Computed values

We ran DFT (PBEsol) on Co2 Cu1 O4 Pd1 in P2/m and found that its theoretical band gap is 0.0 eV.
When NaH2I in P21/m is calculated with rev-vdW-DF2, the theoretical smallest valence-to-conduction band gap at the same k-point is 4.309 eV.
We ran DFT-LDA on Ga5 Ni1 U1 in P4/mmm (remark: not the ground state) and found that its net magnetization is 0.0 Bohr magnetons per atom.
We ran DFT (r2SCAN) on Al4 Ti5 in I4/mmm and found that its electronic density of states near the Fermi level (within about 0.2 eV) is 0.502 states/eV per atom.